Within MACE-MPA-0 (machine-learned potential), a 2D sheet of BiAgPCl (+1% biaxial strain in its plane) is found to have a lowest q = 0 optical phonon frequency ν_opt (minus sign if imaginary) of -39.18 cm^-1. Within DFT-PBE, InScN₂ (R-3m) (-0.5% biaxial strain in the (0001) plane) is found to have a lowest q = 0 optical phonon frequency ν_opt (minus sign if imaginary) of 98.24 cm^-1, an orientationally averaged electronic relative permittivity ε_r,∞ of 9.924 and a directionally averaged long-wavelength refractive index of 3.150. Mn₂K₂RbF₇ (I4/mmm) was studied in DFT-PBE (remark: not the ground state), where its lowest q = 0 optical phonon frequency ν_opt (minus sign if imaginary) equals 58.69 cm^-1. Al₂GaInSb₄ (P3m1) (-3% biaxial strain in the (0001) plane, other dimensions held) was studied in PET-MAD-S 1.6 (machine-learned potential), where its lowest q = 0 optical phonon frequency ν_opt (minus sign if imaginary) equals 28.84 cm^-1.